compound; symmetry; case; functional; result
Zr2ZnNaF11; C2/m; holes in the valence band; HSE06 + SOC; "Seebeck coefficient α for a doping density of 1e+18/cm³ at 600 K 770 uV/K; Seebeck coefficient α for a doping density of 1e+19/cm³ at 600 K 571 uV/K; Seebeck coefficient α for a doping density of 1e+20/cm³ at 600 K 373 uV/K; Seebeck coefficient α for a doping density of 1e+21/cm³ at 600 K 174 uV/K"
Ta4Ca5O15; P-3c1; electron transport; HSE06 + SOC; "Seebeck coefficient α for a doping density of 1e+18/cm³ at 600 K -681 uV/K; Seebeck coefficient α for a doping density of 1e+19/cm³ at 600 K -484 uV/K; Seebeck coefficient α for a doping density of 1e+20/cm³ at 600 K -295 uV/K; Seebeck coefficient α for a doping density of 1e+21/cm³ at 600 K -154 uV/K"
FeCO3 (iron carbonate); C2/c; -; r2SCAN+U; "average on-site harmonic force constant for iron 153 N/m; average on-site harmonic force constant for carbon 881 N/m; average on-site harmonic force constant for oxygen 396 N/m"
Na3Cd2SbO6; C2/m; -; DFT-r2SCAN; "average on-site harmonic force constant for sodium 61 N/m; average on-site harmonic force constant for cadmium 154 N/m; average on-site harmonic force constant for antimony 528 N/m; average on-site harmonic force constant for oxygen 167 N/m"